First-principles data

## In₆Te₂SeS₃ (Cm)
PET-MAD-S 1.6+D3(BJ) (machine-learned potential) results
formation energy from the elements: -0.61 eV/atom

## VAu₄ (110) (I4/m), 13.8 Å thick film
PBEsol results
WF: 4.91 eV

## WMn (010) (Cmm2), 4.2 Å thick film
PBE results
WF: 4.72 eV

## HfTiO₄ (hafnium titanate) (P-42₁m), (100) facet, 7.1 Å thick film
PBEsol results
EA: 4.95 eV

## Co₂Ni (0001) (P-3m1), 6.0 Å thick film
LDA results
electronic density of states near the Fermi level (within about 0.2 eV): 1.356 states/eV per atom
spin polarization near E_F: -78.07 %
maximum local spin moment: 1.728 μB

## B2 SiRu, vanadium replacing Si, sublattice concentration 1/16
PBE results
remark: doubtful
electronic density of states near the Fermi level (within about 0.4 eV): 0.262 states/eV per atom
total magnetization of the cell: 0.823 μB
maximum local spin moment: 0.762 μB

## NiH, (001) film, about 11 Å thick, with Li for the outermost Ni
PBEsol results
vertical height h between the lowest and highest atoms: 9.213 Å
substituent–host nearest-neighbor distance in the film: 1.843 Å

## LaZn2Pt3 (Cmmm)
SevenNet-l3i5 (machine-learned potential) results
volume: 18.7 Å^3/atom

## LaSeBr (Pnma)
PET-MAD-S 1.6 (machine-learned potential) results
bulk modulus B: 44 GPa

## In₃Ga₂As₄Sb (Imm2)
PBEsol results
lattice parameter a: 4.238 Å
lattice parameter b: 4.256 Å
lattice constant c: 30.05 Å
ρ_calc: 5.547 g/cm3
average nearest-neighbor distance: 2.564 Å
minimum distance between any two atoms: 2.503 Å

## MgCdHgTe₃ (Imm2)
PET-MAD-S 1.6 (machine-learned potential) results
volume: 34.8 Å^3/atom

## N-phase sodium niobium oxide (11-20), 10.8 Å thick film
PBE0@PBE results
valence band maximum below the vacuum level: 8.11 eV